1. diffusion of the Co vacancy along the coincidence interface of B20 CoSi(001) with Ti(0001), matched at 6:15 surface cells, rotated by 0°, Ti strained by 3.4% and -0.5%: RPBE (remark: the same calculation in r2SCAN missed its lab check; an idealized interface; metastable, as the host can rebuild around the defect; not relaxed in its magnetic state; the saddle's electronic state is unsure; the interface was relaxed in a higher electronic state) minimum migration barrier over directions, relative to the bulk value -0.65 eV, migration barrier in the easiest direction minus the bulk's, plus the segregation energy -0.98 eV